First-principles data

crystal, symmetry, theory, bulk modulus K at the HSE06 level [GPa], HSE06 shear modulus G [GPa], elastic modulus E at the HSE06 level [GPa], expt.
TiFe3Bi3SrO12, "R3, no. 146", HSE, 108, 47, 123, -
MoCu6O8, "R-3, no. 148", HSE, 161, 43, 117, -
Ni2SiO4, Fd-3m, HSE, 223, 109, 282, "bulk modulus 216 GPa (γ (spinel), adiabatic, ultrasonic), shear modulus 106 GPa (spinel, single crystal, 298 K)"
CuSrNa, "Cmcm, no. 63", HSE, 15, 9, 22, -
GaFe3Ge2, "P6/mmm, no. 191", HSE, 101, 60, 150, -